Calculated properties

Q: What does DFT-PBEsol give for perovskite CaTiO3 with 4 Hf for Ti in 8 formula units (one quasi-random cell, stress-free, space group P1) (remark: not checked against measurements)?
A: The lowest zone-center optical phonon (40-atom cell, no LO-TO splitting) is 75 cm-1 and the highest zone-center optical phonon (40-atom cell, no LO-TO splitting) is 815 cm-1.

Task: estimate the RPBE//rev-vdW-DF2 result for CHCHCHCHC* + O* → CCHCHCHC* + OH* on Co(0001) (remark: not checked against measurements).
Answer: reaction energy (each species adsorbed separately) -0.36 eV

Q: What does PBEsol on r2SCAN geometries give for the model's only O atom bonded to three Ta and one Ti in the amorphous Ta2O5 in a stack of amorphous Ta₂O₅ sandwiched between TiN(001) electrodes (remark: atoms' shifts narrowly missed their lab check; one small model of the interface; the shift's zero is unsure by a few tenths of an eV)?
A: The initial-state O 1s binding-energy shift (relative to the mean line 3 to 5.5 Å from the metal in the amorphous Ta2O5) is 0.06 eV.

Task: estimate the r2SCAN+rVV10 result for the reaction Si-O + HBr → Si-Br + H-O of one molecule with one Si-O bond in amorphous organosilica (SiCOH) with a quarter of its siloxane linkages replaced by Si-CH₂-Si (represented by Si₃₂C₁₆O₄₈H₃₂) (before reaction, molecule next to a 1.6 Å scissile bond chosen as representative, where the attacked silicon has 4 O ligands and the leaving oxygen binds 2 Si at 158° to the bond) (remark: the glass is a bond-switching model).
Answer: Bader charge of the attacked Si 3.27 e, Bader charge of the leaving O -1.64 e, Bader charge of the molecule's Br -0.15 e and Bader charge of the transferred H 0.17 e

Task: estimate the DFT-PBEsol result for a cluster of 2 tungsten atoms on the (101) face of α-cristobalite SiO₂ bearing 4.9 NH₂ groups per square nanometer (lowest-lying isomer found, unreacted with the support) (remark: the same calculation in r2SCAN+rVV10 missed its lab check; may include a change of the surface itself; rests on an intact structure that is metastable against reacting with the surface; the surface is metastable, as it has a lower form; the flat form isn't level).
Answer: binding energy per atom against isolated adatoms (positive if bound) 2.46 eV and energy to detach one atom as an isolated adatom 4.93 eV

Q: What does ωB97X-D3(BJ) give for the reactant complex of the gas-phase silylation Cu(iPr-amd) + SiH4 → Cu(SiH3) + HiPr-amd (singlet; HiPr-amd: N,N'-diisopropylacetamidine, iPr-amd: N,N'-diisopropylacetamidinate)?
A: The entropy at 298 K and 1 bar relative to the separated reactants is -140.3 J/(mol K), the Cu-H distance (additional bond between the two reactants) is 1.55 Å, the Cu-H Mayer bond order (additional bond between the two reactants) is 0.43 and the total Hirshfeld charge on the first reactant's atoms is 0.05 e.

Q: What does PBE0-D3(BJ)//ωB97X-D3(BJ) give for the gas-phase reaction Mo(cyclo[CH2CHCHCHCHCHCH])(CO)2 + SiH3NHSiH3 → MoH(cyclo[CH2CHCHCHCHCHCH])(N(SiH3)2)(CO)2 (second reactant: a molecular model of an imide bridge; surface modeled: silicon nitride) (remark: not checked against measurements)?
A: The reaction enthalpy at 298 K is -45.4 kJ/mol.

Task: estimate the HSE06 on r2SCAN+rVV10 geometries result for Sr/Zr co-doped zinc-blende GaN (16.7% Sr and 16.7% Zr, as fractions of cation sites) (relaxed lattice parameters and positions (zero stress), one Ga₃₂Sr₈Zr₈N₄₈ SQS, no configurational averaging) (remark: this method missed its lab check).
Answer: calculated band gap (counting any defect levels) 2.41 eV

Q: What does r2SCAN+rVV10 give for a-Si₃N₄ with mixed NH₂/NH termination (restructured, HF uptake of 1.7 molecules nm⁻²) (A = 1.16 nm² per surface cell) (remark: a rebuilt layer, which a real surface needn't reach; one patch of a glass that a learned potential made)?
A: The highest occupied level of the slab's upper half (relative to vacuum) is -4.99 eV and the lowest unoccupied level of the slab's upper half (relative to vacuum) is -0.71 eV.

Q: What does ωB97X-D3(BJ) give for the reactant complex of the gas-phase reaction HfCpCl3 + Si(OCH3)(OSiH3)3 → Hf(OSi(OSiH3)3)CpCl2 + CH3Cl (singlet; second reactant: a molecular model of a methoxy group; surface modeled: silica)?
A: The C-Cl distance (bond that the reaction forms) is 3.44 Å and the C-Cl Mayer bond order (bond that the reaction forms) is 0.00.

Task: estimate the B3LYP-D4/C-PCM result for the third intermediate in the aqueous cleavage of the Si-Si bond of SiH-Si across the dimer of a nine-atom cage cut from Si(100) and capped with H (a cluster model of silicon) by F⁻ (3 further explicit waters, etchant at 1 mol/L, associative path; at this point: with the bond broken and a new group on the center).
Answer: Si-Si distance (bond to the leaving group) 4.577 Å

Q: What does rev-vdW-DF2 give for the reaction CH2CHCCH2* → CH2CHCCH* + H* on Rh(211)?
A: The C-H distance in the transition state (breaking bond) is 1.43 Å, the magnitude of the transition state's imaginary frequency (rigid slab) is 762 cm-1, the net Bader charge on the adsorbate in the transition state is -0.42 e and the zero-point correction to the forward barrier is -0.15 eV.

Task: estimate the RPBE on r2SCAN geometries result for the (110) antiphase boundary in cubic NiGa [Pm3̄m] (fault vector 1/2[11̄1], slid laterally off the ideal configuration) (remark: the same calculation in r2SCAN missed its lab check).
Answer: fault energy 124 mJ/m²

Q: What does HSE06 on r2SCAN geometries give for an O atom (bonded to 2 In and 2 Ga; to 1 In and 2 Ga without the defect; 3.44 Å from the defect) at an O vacancy (charge +2; the missing O was bonded to 2 In and 2 Zn; nearest metals Zn at 2.2 Å, In at 2.4 Å, In at 2.5 Å, Zn at 2.7 Å and Ga at 3.4 Å) in In-Ga-Zn oxide (amorphous, 3:1:1 metal atomic ratio) (remark: such values missed their lab check; a learned potential made the glass)?
A: The quadrupole coupling C_Q of ¹⁷O is 2.67 MHz.

Task: estimate the transition-state theory on PBE0-D3(BJ) result for the gas-phase reaction Hf(iPr)(NMe2)3 → HfH(NMe2)3 + propene (remark: not checked against measurements).
Answer: log10 of the high-pressure rate constant in s⁻¹ (200 °C) -2.8, log10 of the high-pressure rate constant in s⁻¹ (300 °C) 0.0 and log10 of the high-pressure rate constant in s⁻¹ (400 °C) 1.9

Task: estimate the DFT (r2SCAN) result for orthorhombic Y₅Pd₂In₄ [Pbam] (at the r2SCAN equilibrium geometry, lattice constants ordered c < a < b).
Answer: ballistic conductance per area (across the (001) plane) 0.400 ×10¹⁵ S/m², ballistic conductance per area (across the (100) plane) 0.264 ×10¹⁵ S/m², ballistic conductance per area (across the (010) plane) 0.193 ×10¹⁵ S/m², ballistic conductance per area (across the (110) plane) 0.256 ×10¹⁵ S/m², ballistic conductance per area (across the (101) plane) 0.400 ×10¹⁵ S/m² and ballistic conductance per area (across the (011) plane) 0.398 ×10¹⁵ S/m²